Calculated properties

DFT-r2SCAN gives monoclinic InLu5N6 [C2/m] an energy of formation of -1.7 eV/atom.

DFT-PBEsol gives rhombohedral ordered Cd0.4Zn0.6S0.6Te0.4 [R3m] an energy of formation of -0.5 eV/atom.

DFT-PBEsol predicts that rhombohedral BaCa2Ag2Ga2 [R-3m] has an energy of formation of -0.3 eV/atom.

RPA@r2SCAN predicts that rhombohedral In2Al3BN6 [R3] (remark: doubtful: it includes the strain energy of another functional's geometry) has an energy of formation of -0.9 eV/atom.